DFT results

Tm(OH)2Cl (P21/m, monoclinic), (10-1)-oriented surface, Cl (out of OCl) termination above Tm, O (out of OCl) and H, from the bulk band edges | DFT-HSE06 (remark: 4f levels left out) | electron affinity 3.23 eV
Sr3Tl5 (Cmcm, orthorhombic), (001)-oriented surface, SrTl3 termination above Tl | DFT-r2SCAN | work function 3.40 eV
Sr2Au4GaSi3 (P-4m2, tetragonal), (100)-oriented surface, SrAu2Si2 termination above SrAu2GaSi | DFT-r2SCAN | work function 3.94 eV
2H-AlN, nearest-neighbor Vac_Al–Ca_Al pair | DFT-HSE06 (remark: the host may rearrange around Ca_Al–v_Al(-1); Ca_Al–v_Al can rearrange into a lower defect) | net spin moment (charge -1) 1 μB
dehydroxylated pyrophyllite (Al2Si4O11) (P-1), P on Si's site, site 2i at 0.23 0.51 0.7 | r²SCAN+rVV10 with HSE06 band edges | transition level above valence band (+1/-1) 4.50 eV | transition level below conduction band (+1/-1) 1.62 eV
InGaN2 (I-42d), neutral In vacancy, In-rich | DFT-r2SCAN | formation energy 6.08 eV
AuAsOS (P21), Se on As's site, site 2a at 0.45 0.39 0.7 | r²SCAN with HSE06 band edges | transition level above valence band (0/-1) 1.52 eV | transition level below conduction band (0/-1) 1.35 eV
BaMgZn2Al (I-4m2, tetragonal), (112)-oriented surface, Zn termination above BaMgAl | DFT-r2SCAN | tensile surface stress averaged over directions 0.4 N/m
Ca5Pd2 (C2/c, monoclinic), (100)-oriented surface, Ca termination above Pd | DFT-r2SCAN | tensile surface stress averaged over directions 0.7 N/m
pyrochlore Sc2Si2O7 (Fd-3m), Mg on Sc's site | r²SCAN with HSE06 band edges (remark: further charges may be stable) | transition level above valence band (0/-1) 0.96 eV | transition level below conduction band (0/-1) 4.71 eV
AcCl3 (P63/m, hexagonal), Se_Cl center | r²SCAN+rVV10 with HSE06 band edges (remark: further charges may be stable) | unpaired electrons (charge +3) 0.00 | unpaired electrons (charge +2) 1 | unpaired electrons (charge +1) 0.00 | unpaired electrons (charge 0) 1 | unpaired electrons (charge -1) 0.00
C2H4CuN8O2 (P-1, triclinic), (100)-oriented surface, H termination above 2 N | r²SCAN+rVV10 | outer atoms move out from slab middle (H) -0.44 Å
monoclinic Ga2S3 (Cc), Si on Ga's site, site 4a at 0.16 0.4 0.49, in the growth that favours it most | r²SCAN with HSE06 band edges (remark: further charges may be stable) | formation energy with Fermi level in mid gap 0.72 eV
cotunnite-type CaF2, (100)-oriented surface, F termination above F and 2 Ca, from the bulk band edges | DFT-HSE06 | ionization potential 9.80 eV [measured: CaF2 (Fm-3m): ionisation energy 11.96 eV (printed as work function, counted from valence band top)]
ZnAs (Pbca), O on As's site | r²SCAN with HSE06 band edges | transition level above valence band (+1/-1) 0.27 eV | transition level below conduction band (+1/-1) 0.63 eV
Cu0.875Ag0.125GaSe2 (I-42d, tetragonal), random-alloy phase | DFT-r2SCAN | formation energy -0.57 eV per atom
Cd2Ge2AsP3 (C2, monoclinic), (11-1)-oriented surface, CdP termination above Ge, from the bulk band edges | DFT-r2SCAN | electron affinity 4.24 eV
YAG (Y3Al5O12), Mg_Y center | DFT-HSE06 | emission width at 300 K (electron capture at charge 0) 0.77 eV
BaP2O6 (P21/c), (10-1) surface, ending in 2 O over O, from the bulk band edges | DFT-r2SCAN | electron affinity 1.29 eV
In4AsP3 (Amm2), (001) surface, ending in half a plane of In over 2 P, from the bulk band edges | DFT-HSE06 | ionization potential 5.03 eV
beta-CdP2 (P43212), (101) surface, ending in Cd (out of CdP) over P (out of CdP) and P, from the bulk band edges | DFT-r2SCAN | ionization potential 5.11 eV
RbAlF4 (P4/mbm), (100) surface, ending in F over RbAlF2 | DFT-r2SCAN | filled surface states above valence top 0.36 eV | empty surface states below conduction bottom 0.61 eV | tensile surface stress averaged over directions 0.8 N/m
Rb2GeS3 (C2/m, monoclinic) | r²SCAN+rVV10 with HSE06 band edges (remark: only lower bounds) | n type limit below conduction band 0.26 eV
NbS3 (P21/c), N on S's site, site 4e at 0.13 0.07 0.92 | r²SCAN+rVV10 with HSE06 band edges | transition level above valence band (+1/0) 0.47 eV | transition level below conduction band (+1/0) 0.63 eV | transition level above valence band (0/-1) 0.93 eV | transition level below conduction band (0/-1) 0.17 eV
Ca4PdGa3 (Pmm2, orthorhombic), (001)-oriented surface, Ca termination above Ga and Pd | DFT-r2SCAN | work function 2.41 eV
C10H12MnN2O6 (C2/c), (110) surface, ending in H (out of NH2) over H (out of CH), H (out of OH), C (out of C2H), C, H, H, CH (out of C2H), O (out of OH), C (out of CH), NH (out of NH2) and CO | r²SCAN+rVV10 | outer atoms move out from slab middle (H) 0.02 Å
ZnSn0.25Ge0.75P2 (I-42d, tetragonal), random-alloy phase | DFT-HSE06 | calculated band gap 1.88 eV
Zn2AlO2N (Cmc21), Al on Zn's site | r²SCAN with HSE06 band edges | transition level above valence band (+1/0) 3.26 eV | transition level below conduction band (+1/0) 0.05 eV
Rb2TbScTe4 (P2/m, monoclinic), Fe_Sc center, in the growth limit that most favours this defect | r²SCAN+rVV10 with HSE06 band edges | formation energy with Fermi level in mid gap 1.05 eV
Ag7PS6 (P213, cubic), (100)-oriented surface, AgS (out of Ag2S) termination above Ag (out of Ag2S), Ag, Ag, 4 S, Ag, S, Ag, Ag, 2 P, Ag, Ag, S, Ag, 4 S, Ag, Ag, Ag2S and Ag2S, from the bulk band edges | DFT-r2SCAN | electron affinity 4.43 eV
serrabrancaite (MnPO4·H2O), (001)-oriented surface, a half layer of Mn termination above O | r²SCAN+U | surface energy 0.74 J/m²
B2 TiRh (Pm-3m, cubic), (111)-oriented surface, a half layer of Ti termination above Rh | DFT-r2SCAN | surface energy 1.91 J/m²